{"formula": "cubic NaAgO", "sg": "F-43m", "xc": "LAK", "remark": "doubtful: it includes the strain energy of another functional's geometry", "energy difference ΔE with respect to the I4/mmm phase [meV/atom]": 274.2}
{"formula": "trigonal HfSnS4", "sg": "P3m1", "case": "+2% biaxial strain in the (0001) plane", "xc": "r²SCAN", "computed direct gap E_g,dir [eV]": 1.979}